{"formula": "trigonal WSSe", "sg": "No. 156", "case": "+1.5% strain applied along the [11-20] axis", "xc": "GFN1-xTB (tight binding)", "hole mass (harmonic mean over directions) [m_e]": 0.785, "energy relative to the unstrained cell [meV/atom]": 2.236, "uniaxial stress, positive in tension [GPa]": 2.627}